Calculated properties

With DFT-PBEsol, we obtain for SrGe2Se3 (space group P-3m1) a volume of 24.4 Å³/atom. Calculations on ordered Si0.5Ge0.5 (space group P-3m1) (+1.5% isotropic strain within the (0001) plane) with BEEF-vdW yield an energy relative to the unstrained cell of 5.300 meV/atom and a mean in-plane stress, positive in tension of 2.586 GPa. Calculations on Y2N (space group I4_1/amd) with DFT-PBEsol (remark: without LO-TO splitting) yield a top optical phonon of 377 cm-1. With DFT-r2SCAN, we obtain for CdPbPAs (space group I212121) a volume of 28.5 Å³/atom. Calculations on Ta3TiW4 (space group Cmmm) with r2SCAN+D3(BJ)-ATM yield a volume of 16.5 Å³/atom. With r2SCAN+D3(BJ), we obtain for YScNb2O8 (space group P2) a highest zone-centre vibration of the computed cell of 817.0 cm⁻¹. With TM, we obtain for Sr2ZrAlO6 (space group Fm-3m) an energy of formation of -3.09 eV/atom. With DFT-PBEsol, we obtain for Ca8Cu3Ag (space group P422) a lowest optical phonon at the zone centre (negative if imaginary) of -62.86 cm⁻¹.